Computed values

Compound, Symmetry, Case, Method, Remark, Result
kesterite Cu2GeS4Zn, I-4, -, DFT (PBEsol), -, directional harmonic mean hole mass ⟨1/m_h*⟩⁻¹ 0.316 m0; Hill-averaged shear modulus G_H 36.93 GPa; Hill-averaged Young's modulus 96.89 GPa; stiffness matrix element C11 116.2 GPa; stiffness matrix element C12 70.13 GPa
PbTiAs2O8, C2/m, +3% biaxial strain in the (010) plane, vdW-DF2, doubtful, directional harmonic mean hole mass ⟨1/m_h*⟩⁻¹ 2.334 m0
InKS2, Pna21, -, DFT (PBEsol), -, directional harmonic mean hole mass ⟨1/m_h*⟩⁻¹ 1.017 m0; 50th-percentile optical transition energy 5.624 eV
O8Si3Sn, Immm, "-2.25% [100] uniaxial strain, lateral dimensions fixed", r2SCAN meta-GGA, -, directional harmonic mean hole mass ⟨1/m_h*⟩⁻¹ 1.359 m0; strain energy per atom 10.27 meV atom⁻¹; uniaxial stress (tension positive) -16.20 GPa
CH4, I-43m, under 0.5 GPa, HSE06+D3, doubtful: two programs disagree under rVV10, directional harmonic mean hole mass ⟨1/m_h*⟩⁻¹ 1.774 m0
C10H8I2N2Pt, C2/c, -, rVV10, doubtful, directional harmonic mean hole mass ⟨1/m_h*⟩⁻¹ 2.755 m0
B4CCl6O, R3m, under 1 GPa, HSE06+D3, doubtful, directional harmonic mean hole mass ⟨1/m_h*⟩⁻¹ 3.988 m0
C16H10ZnN4O2, P-1, under 1 GPa, rVV10, -, directional harmonic mean hole mass ⟨1/m_h*⟩⁻¹ 2.249 m0
RuAgF6, R-3, "+2.4% uniaxial strain along [0001], other dimensions held", DFT (PBEsol), doubtful, directional harmonic mean hole mass ⟨1/m_h*⟩⁻¹ 3.563 m0
Al2CdO4, Imma, constrained to the CdFe2O4 lattice, DFT (PBEsol), -, directional harmonic mean hole mass ⟨1/m_h*⟩⁻¹ 1.141 m0; Hill-averaged shear modulus G_H 74.27 GPa; Hill-averaged Young's modulus 189.0 GPa; ν_VRH 0.272; polycrystalline longitudinal elastic wave velocity v_l 7.014 km/s
Co5Sb5V4, I-4, "+2% (100) biaxial strain, out-of-plane dimension fixed", WC, doubtful, directional harmonic mean hole mass ⟨1/m_h*⟩⁻¹ 1.687 m0
AlCu2InO4, P2/m, "+1% (100) biaxial strain, out-of-plane dimension fixed", PBEsol+U, doubtful, directional harmonic mean hole mass ⟨1/m_h*⟩⁻¹ 1.332 m0
C14H16Cl2N2O6, P-1, -1.2% biaxial strain in the (100) plane, r²SCAN+D3(BJ), doubtful, directional harmonic mean hole mass ⟨1/m_h*⟩⁻¹ 4.706 m0
C32H34N2O2S2, P-1, -, mTASK, doubtful, directional harmonic mean hole mass ⟨1/m_h*⟩⁻¹ 5.877 m0
Si5Sn, P2/c, -, optB88-vdW, -, directional harmonic mean hole mass ⟨1/m_h*⟩⁻¹ 0.190 m0
pyrite-type GeN2, -, -, MGGAC, doubtful, directional harmonic mean hole mass ⟨1/m_h*⟩⁻¹ 0.507 m0
BGaP2, P-4m2, -, r2SCAN meta-GGA, -, directional harmonic mean hole mass ⟨1/m_h*⟩⁻¹ 0.244 m0; Hill-averaged shear modulus G_H 91.02 GPa; Hill-averaged Young's modulus 217.7 GPa; stiffness matrix element C11 247.7 GPa; stiffness matrix element C12 32.16 GPa
MgPb4SSe4, I4/m, +1% biaxial strain in the (001) plane, SG4, -, directional harmonic mean hole mass ⟨1/m_h*⟩⁻¹ 0.184 m0; strain energy per atom 2.301 meV atom⁻¹; average in-plane stress (tensile positive) 1.403 GPa
AsInS2, R3m, -, HLE17, -, directional harmonic mean hole mass ⟨1/m_h*⟩⁻¹ 0.422 m0
Ga2Te5, I4/m, uniaxial [100] strain of +1%, DFT-LDA, doubtful, directional harmonic mean hole mass ⟨1/m_h*⟩⁻¹ 0.456 m0
Li2YScS4, P2/m, -, DFT-LDA, -, directional harmonic mean hole mass ⟨1/m_h*⟩⁻¹ 0.686 m0
Ba3SSe2, Immm, under +1.5% shear between [001] and [100], TASK, -, directional harmonic mean hole mass ⟨1/m_h*⟩⁻¹ 0.626 m0
Cs3Tl2GaO6, C2/m, -0.75% biaxial strain in the (010) plane, HSE06 hybrid DFT, doubtful, directional harmonic mean hole mass ⟨1/m_h*⟩⁻¹ 1.444 m0
CaFO, C2/m, "+3.6% (001) biaxial strain, out-of-plane dimension fixed", mBEEF, doubtful, directional harmonic mean hole mass ⟨1/m_h*⟩⁻¹ 6.874 m0